Computed values

baddeleyite-type HfO$_2$, indium-on-hafnium substitution adjacent to a titanium-on-hafnium substitution, lowest-energy structure taken separately for each charge / DD-r²SCAN (remark: the pair may not be bound; its two charges lie on unlike sites or axes; not checked against measurements) / (2-/3-) defect level above the top of the valence band: 5.92 eV / rate of change with pressure of E$_T$ − E$_V$ for the (-2/-3) level: 41 meV/GPa / pressure coefficient of the energy separation from the (-2/-3) level up to the CBM: -33 meV/GPa
GaAs (F-43m) at a substitutional B doping level of 3.4×10²⁰ cm⁻³ (Ga-site dopant fraction x = 1.56%), neutral dopants in a periodic supercell, undoped r2SCAN lattice parameters, without SOC / r2SCAN meta-GGA (remark: not checked against measurements) / E$_V$(doped) − E$_V$(undoped) with the host cores aligned: -0.001 eV / fraction of spectral weight preserved at the valence band edge: 99 % / boron character of the valence band edge: 0.2 % / E$_C$(doped) − E$_C$(undoped) with the host cores aligned: -0.056 eV / band-unfolding weight of the CBM state: 94 % / B share of the CB edge: 1.9 %
amorphous Al$_2$O$_3$ with a surface OH density of 7.2 nm⁻², band of the bend of OH bonded to Al (mixed with the antisymmetric Al-O stretch of OH bonded to three Al; the lower in wavenumber of 2 such; one mode per cell), cell covering 1.1 square nanometres / rev-vdW-DF2 (remark: such values missed their lab check in r2SCAN+rVV10; one small patch, and a learned potential made the glass; less sure, as it couples to atoms that were held) / harmonic normal-mode frequency: 643 cm⁻¹
B4 ZnO, strontium-on-zinc substitution, defect charge q = 0, orientation-averaged / PBEsol (partly with r²SCAN force constants) + T-matrix and Boltzmann transport (remark: the same calculation in r2SCAN missed its lab check) / defect density threshold for 10% suppression of κ$_{ph}$ at T = 300 K: 9.9e+18 cm^-3 / defect density threshold for 50% suppression of κ$_{ph}$ at T = 300 K: 2.4e+20 cm^-3